Simulation summary

- CdAl2Se4 (Fd-3m): DFT-r2SCAN net spin moment 0.00 μB/atom